Computed values

H-transfer step from adsorbed CCH2CHCC to the Ir(100) surface, CCH2CHCC* → CCHCHCC* + H* by harmonic transition-state theory on rev-vdW-DF2 (remark: this method missed its lab check on barriers) -> log10 of the forward rate constant in s⁻¹ (200 °C) 5.6, log10 of the forward rate constant in s⁻¹ (300 °C) 7.0, log10 of the forward rate constant in s⁻¹ (400 °C) 7.9, log10 of the backward rate constant in s⁻¹ (300 °C, per site at unit coverages) 4.3
MoO2I2* → MoOI2* + O* on Mo(110) precovered with 5.3 I/nm², lateral cell area: 1.12 nm² by harmonic transition-state theory on optB88-vdW//rev-vdW-DF2 (remark: the same calculation in rev-vdW-DF2 missed its lab check on clean surfaces' barriers; the layer rearranges into a higher form than its reference, and a lower one may exist; the barrier may be too high, as the path starts above the reactants' lowest state; may be too fast, as any rise to the separated fragments isn't counted) -> log10 of the forward rate constant in s⁻¹ (200 °C) 1.4, log10 of the forward rate constant in s⁻¹ (300 °C) 3.4, log10 of the forward rate constant in s⁻¹ (400 °C) 4.8
reaction Rh(EtCp)(chd)* → Rh(cyclo[CH2CHCHCHCHCH])(EtCp)* + H* on Rh(111) precovered with 10.2 H per nm², 1.57 nm² cell, chd: 1,3-cyclohexadiene by harmonic transition-state theory on optB88-vdW//rev-vdW-DF2 (remark: the same calculation in rev-vdW-DF2 missed its lab check on clean surfaces' barriers; may be too fast, as any rise to the separated fragments isn't counted) -> log10 of the forward rate constant in s⁻¹ (200 °C) 6.2, log10 of the forward rate constant in s⁻¹ (300 °C) 7.3, log10 of the forward rate constant in s⁻¹ (400 °C) 8.2
reaction Ru(CH2CHCHCH2)(PhEt)* → Ru(CH2CHCHCH)(PhEt)* + H* on Ru(10-11), PhEt: ethylbenzene by harmonic transition-state theory on RPBE//rev-vdW-DF2 (remark: an adsorbate's ring lies on the surface, and has nearly left its metal) -> log10 of the forward rate constant in s⁻¹ (200 °C) 10.0, log10 of the forward rate constant in s⁻¹ (300 °C) 10.5, log10 of the forward rate constant in s⁻¹ (400 °C) 10.9